First-principles data

compound  symmetry  system  method  result
NbW₂Si₆  C222, orthorhombic  +2% [100] uniaxial strain  r²SCAN  volume per atom 14 A^3/atom
Al₂SbAs  P4̄m2, tetragonal  at the lattice parameters of Ga₂SbAs  GGA-PBEsol  elastic tensor component C33 96.07 GPa; elastic tensor component C44 42.58 GPa; polycrystalline longitudinal sound velocity 5.215 km s⁻¹; transverse wave speed c_T in a polycrystalline solid 2.858 km s⁻¹; Debye temperature from elastic constants 322.0 K